First-principles data

crystal; space group; functional; total magnetic moment per atom [μB per atom]
ScV2O4; I41/amd; r2SCAN+U; 0.0
triclinic ordered NiGe0.125Si0.875; P-1; r²SCAN; 0.0